DFT results

Calculations on decomposition of adsorbed Al(CH3)3 to adsorbed Al(CH3)2 and adsorbed CH3 on Ru(0001) with 9.8 preadsorbed O atoms per nm² (1.02 nm² cell) with harmonic transition-state theory on r2SCAN+rVV10//rev-vdW-DF2 (remark: the same calculation in rev-vdW-DF2 missed its lab check on clean surfaces' barriers; any barrier to entering the layer is left out; no saddle, as the path falls straight to the products; may be too fast, as any rise to the separated fragments isn't counted) yield a common logarithm of the reaction probability per surface collision from the gas phase at 300 °C, layer blocking not included of 0.0.